1. β-Si3N4(0001) with 6.0 × 10¹⁴ F/cm² and 6.0 × 10¹⁴ NH/cm², etch step (*N)2SiF2 + CHF3(g) → (*N)SiF3 + *N(CHF2) (CHF3 breaking the Si-N back bond; once the site has reacted with 1 HF; the site also has a dative bond to *NH2), supercell cross-section 1.50 nm²: rev-vdW-DF2//r²SCAN+rVV10 (remark: not checked against measurements) energy change on adsorption of the intact reactant (negative if bound) -0.23 eV, product energy relative to the separated reactants 0.37 eV
2. NH2/H-terminated Si(100)-(2×1) (one of each per dimer, all NH2 on one side of the row), etch step (*Si)2(*SiH)Si(NH2) + HBr(g) → (*Si)(*SiH)SiBr(NH2) + *SiH (HBr breaking the Si-Si back bond), supercell cross-section 1.18 nm²: HSE06-D3(BJ)//r²SCAN+rVV10 with a ωB97M-V cluster correction (remark: not checked against measurements; a proton is already shared or passed in the adsorbed state) energy change on adsorption of the intact reactant (negative if bound) -1.02 eV